With the study of a defect (r²SCAN+rVV10, against HSE06's band edges), we obtain for a vacant P site (VP) in K3P [P63/mmc, No. 194] a ΔH_f of the defect at E_F = E_VBM + E_g/2 in its most favorable growth limit of 0.43 eV.